formula  space group  functional  plasma energy [eV]  √⟨v_F²⟩ [×10⁵ m/s]  resistivity–mean free path product (ρλ) [×10⁻¹⁶ Ω m²]  minimum unscreened plasma frequency [eV]  maximum plasma energy ħω_p [eV]  resistivity–mean free path product along the best axis [×10⁻¹⁶ Ω m²]
Ba2Rh2Ir3B4 (barium rhodium iridium boride)  Fmmm, No. 69  r²SCAN  3.15  4.16  23.5  2.62  3.59  18.8